DFT results

r²SCAN gives an unsupported (110) film with a thickness of 0.42 nm, made of osmium monosilicide (Pm-3m) (2-layer slab) a density of states at the Fermi level of 0.903 states/(eV atom).
r²SCAN predicts that a free-standing 3.04 nm thick (111) film of ZrN (Fm-3m) (23 atomic layers, both faces Zr-terminated) (remark: magnetic here, unlike the bulk, perhaps spuriously; functionals differ widely on its moments) has a density of states at the Fermi level of 0.380 states/(eV atom).
PBEsol on rescaled r2SCAN geometries predicts that a free-standing wire, 1.57 nm across and running along [110], of tantalum phosphide (I4_1md) (Ta29P29 per period, 58 atoms in total) (remark: partly reconstructed from the ideal cut) has a density of states at the Fermi level of 0.469 states/(eV atom).
PBEsol on rescaled r2SCAN geometries gives a free-standing 1.28 nm diameter [100] nanowire of TiAl (P4/mmm) (indices of the four-atom cell, 32 atoms per repeat, as Al16Ti16) a density of states at the Fermi level of 0.903 states/(eV atom).
r²SCAN predicts that a free-standing 0.48 nm diameter [110] nanowire of Al3Zr (I4/mmm) (D023 structure, 6 atoms per repeat, as Al4Zr2) (remark: magnetic here, unlike the bulk, perhaps spuriously; a lower magnetic state may have been missed) has a density of states at the Fermi level of 0.375 states/(eV atom).
r²SCAN predicts that an unsupported (112) film with a thickness of 1.83 nm, made of diplatinum silicide (I4/mmm) (9-layer slab) has a density of states at the Fermi level of 0.264 states/(eV atom).
r²SCAN gives an unsupported (110) film with a thickness of 0.61 nm, made of Mo3Al (Pm-3n) (7 atomic planes, both surfaces ending in Mo 0.87 Å above the adjacent Al plane as cut) (remark: magnetic here, unlike the bulk, perhaps spuriously; functionals differ widely on its moments) a density of states at the Fermi level of 0.556 states/(eV atom).
PBEsol + non-self-consistent spin-orbit coupling on rescaled r2SCAN geometries gives an unsupported (100) film with a thickness of 1.22 nm, made of PtAl (P2_13) (thickness 10 atomic layers, each face terminated by Al and Pt and cut 0.92 Å above the subsurface Al/Pt layer, ordered F adatoms on the top face only, areal density 4.2 nm⁻²) a density of states at the Fermi level (per atom of the conductor) of 0.240 states/(eV atom).
LDA on PBEsol geometries predicts that Re randomly substituted for Ru in ruthenium metal (P6_3/mmc) (c = 6.2/100 per lattice site) has a density of states at the Fermi level of 0.81 states/(eV atom).
r²SCAN predicts that a free-standing 1.07 nm thick (001) film of TiSi2 (Cmcm) (6 atomic layers) has a density of states at the Fermi level of 0.276 states/(eV atom).
RPBE on rescaled r2SCAN geometries gives a free-standing wire, 2.15 nm across and running along [110], of iridium (Fm-3m) (periodic cell containing 69 atoms) a density of states at the Fermi level of 1.30 states/(eV atom).
PBEsol on rescaled r2SCAN geometries predicts that an unsupported (101) film with a thickness of 1.12 nm, made of dimolybdenum nitride (I4_1/amd) (18 atomic planes, both surfaces truncated at the Mo plane 0.94 Å above the next Mo/N plane) has a density of states at the Fermi level of 0.695 states/(eV atom).